First-principles data

crystal	space group	system	method	remark	result
GaAlIn2Se4	No. 1	under biaxial strain of +0.8% in the (001) plane	r2SCAN	doubtful: this method may have relaxed the cell to another structure than the given one	lowest zone-centre optic mode frequency (negative when imaginary) 22.84 1/cm
A-type Y2O3	No. 164	-	HSE12	-	lowest zone-centre optic mode frequency (negative when imaginary) 142.8 1/cm
ZnAgIn2Ba	No. 107	-	SevenNet-l3i5 (machine-learned potential)	-	lowest zone-centre optic mode frequency (negative when imaginary) 53.48 1/cm
Ba2CoSbO6	Fm-3m	-	PET-OMat-S (machine-learned potential)	not the ground state	lowest zone-centre optic mode frequency (negative when imaginary) 121.5 1/cm
BiK2LiCl6	No. 146	-	PBEsol	-	lowest zone-centre optic mode frequency (negative when imaginary) 33.18 1/cm; average high-frequency dielectric constant 3.262; static refractive index n(0) averaged over directions 1.806; birefringence n_∥ − n_⊥ relative to the optic axis -0.004
RbCs3Fr2H6	No. 8	-	r2SCAN	-	lowest zone-centre optic mode frequency (negative when imaginary) 27.28 1/cm; average high-frequency dielectric constant 2.945; static refractive index n(0) averaged over directions 1.716
Ca2NaSbO	No. 123	-	MACE-MPA-0+D3(BJ) (machine-learned potential)	-	lowest zone-centre optic mode frequency (negative when imaginary) 117.3 1/cm
Pt8CuCo	No. 65	-	r2SCAN	-	lowest zone-centre optic mode frequency (negative when imaginary) 59.18 1/cm